Computed values

| crystal | space group | system | method | remark | surface energy [J m⁻²] |
|---|---|---|---|---|---|
| Ir3Si2 | P-6m2 | (0001) surface | r2SCAN | perhaps lowered by a distortion | 0.99 |